At the DFT (r2SCAN) level, a cubic Ti$_{4}$Fe$_{3}$Pd$_{4}$Sn$_{4}$(111) slab [#215] shows a surface energy per unit area of 1.66 J/m^2. According to DFT (r2SCAN), the (110) surface of Li2NiRh5B2 [P4/mbm] has a surface energy per unit area of 1.74 J/m^2.